Co5PtNi4 (space group P3m1) | PBE | magnetic moment 1.15 Bohr magnetons per atom
Mn2PBr (space group R3m) | PBE (remark: not the ground state) | magnetic moment 2.25 Bohr magnetons per atom
Cr5Li4O12 (space group P-3) | PBE+U | magnetic moment 0.48 Bohr magnetons per atom
Ni4FeYO8 (space group F-43m) | PBE+rVV10L | magnetic moment 0.07 Bohr magnetons per atom
NiCoPd2 (space group P3m1) | revTPSS | magnetic moment 0.81 Bohr magnetons per atom
NiO, sheet, -1.6% uniaxial strain in its plane, at right angles to a shortest lattice vector | PBE | magnetic moment 0.58 Bohr magnetons per atom
Bi2FeAlO6 (space group R3) | LAK (remark: not the ground state) | magnetic moment 0.50 Bohr magnetons per atom
Ni2InGaO5 (space group P63/mmc) | r2SCAN | magnetic moment 0.00 Bohr magnetons per atom